[r²SCAN+rVV10 with HSE06 band edges] Ge4SeS3 (space group P-1), Ta_{i}, ordered alloy (remark: a lower state may be missing; spin-orbit coupling matters here, and is left out; less sure for a partly filled d or f shell; a charge may not be stable): trap level Et − Ev (0/-) = 0.93 eV, trap depth Ec − Et (0/-) = 0.69 eV
[rev-vdW-DF2] α-cristobalite SiO2(101) surface with 4.9 single silanol groups per nm², band of the Si-O stretch of OH bonded to Hf and Si (mixed with the torsion of OH bonded to Si; 2 modes per cell) at the reacting site before the step Hf-O-H* + ZnEt2 → Hf-O-ZnEt* + C2H6 (earlier: HfCl4 binds at O-H and loses Cl as HCl, then H2O replaces the grafted group's Cl with OH, releasing HCl (three times)), cell covering 1.6 square nanometres (remark: such values missed their lab check in r2SCAN+rVV10): harmonic band position averaged over modes with intensities as weights = 821 cm^-1
[harmonic transition-state theory on RPBE//rev-vdW-DF2] dissociation of adsorbed Si3H8 into adsorbed SiH3SiH2 and SiH3 on the Si-terminated NiSi2(111) surface precovered with 15.6 silicon atoms per nm², 1.15 nm² of surface per periodic cell: log10 of the reactive sticking probability at 300 °C = -18.6
[HSE06] O_i near the a-Al2O3/a-InGa3Zn2O8 interface, 1.9 Å into the amorphous InGa3Zn2O8 from interface 1, bonded to 2 Ga + 1 Zn at charge +1, bonded to 1 Ga + 1 In + 1 Zn at charge -2 (remark: one site in one model; a metastable level; the glass itself may hold the carrier; the defect moves or rebonds away from this site; its depth differs with its charge; this method missed its lab check; includes rebonding): ΔQ (0/-1) = 19.7 amu^½ Å
[optB88-vdW//rev-vdW-DF2] Al(CH3)3 adsorbed on Mo(110) precovered with 2.3 acac per nm², 1.75 nm² cell, acac: acetylacetonate (remark: the same calculation in rev-vdW-DF2 missed its lab check on clean surfaces; an adsorbed state may be short-lived; the layer has a lower arrangement that the search missed; the clean surface's cell may differ in width): change in adsorption energy relative to the clean surface (positive = weaker binding) = 0.84 eV
[dielectric-dependent range-separated hybrid r²SCAN] two adjacent substitutional O atoms on Te sites within the same Te layer of suspended single-layer 2H-MoTe2 (remark: such values missed their lab check): trap level Et − Ev (0/-) = 1.64 eV, trap depth Ec − Et (0/-) = 0.27 eV, (0/-1) charge transition level relative to the vacuum level = -3.76 eV
[r²SCAN+rVV10//rev-vdW-DF2] Si2H6 on Me-amd-precovered Ru(0001) (3.1 Me-amd/nm²), 1.59 nm² cell, Me-amd: N,N'-dimethylacetamidinate (remark: the same calculation in rev-vdW-DF2 missed its lab check on clean surfaces; an adsorbed state may be short-lived; only a state on top of the layer, and a chemisorbed one may have been missed; it may split as it lands): ΔE_ads (negative for stable adsorption) = -0.37 eV
[HSE06] Si vacancy near the SiO2/relaxed Si0.5Ge0.5(001) interface, 1.8 Å into the Si0.5Ge0.5 from interface 2, at a site bonded to 1 Ge + 1 O + 2 Si (remark: one site in one model; the defect moves or rebonds away from this site; this method missed its lab check): Fermi-contact term A_iso for Ge-73, atom of highest spin density, q = +1 = -140.1 MHz
[DD-RSH-CAM] zinc-blende GaP (space group F-43m), Pt_{i} (remark: a lower state may be missing; a further charge may be stable; this method missed its lab check): lowest thermodynamically stable charge state = 0.00 e
[rev-vdW-DF2] CH3CH2CH2(ads) → CH3CH2CH(ads) + H(ads) on clean Si-terminated ZrSi2(021), axes c < a < b: C-H bond length in the transition state (breaking bond) = 1.81 angstrom, ν‡ (magnitude of the imaginary frequency, fixed slab) = 856 cm^-1, net Bader charge of the adsorbate at the transition state = -1.16 e, E_ZPE(TS) − E_ZPE(IS) = -0.17 eV
[r²SCAN+rVV10] wurtzite ZnO alloyed with Na and Y at 8.33% and 8.33% of the cation sites, respectively, stress-free, one Zn40Na4Y4O48 SQS, homogeneous ferroelectric reversal along the path through the layered-hexagonal nonpolar reference: VTS per cation = 23.68 Å³, ratio of lattice constants c/a at the transition state = 1.302, calculated energy band gap (at the transition state) = 1.4 eV
[r²SCAN+rVV10] clean bixbyite In2O3(111) surface, Cl atom (in BCl2; bonded to B; one of 2 alike) of reacted BCl3 (split into BCl2 (on O) and Cl (on In)), adsorbed at a surface density of 0.56 × 10¹⁴ per cm² (remark: other products may be lower): Cl-B bond distance = 1.76 angstrom, Δz above the uppermost heavy atom of the adsorbate-free surface = 2.5 angstrom